2H-CuAlO2 [P6_3/mmc], biaxial ε_∥ = +0.5%, (10-10) plane by r2SCAN+D4 -> electron effective mass 0.70 m_e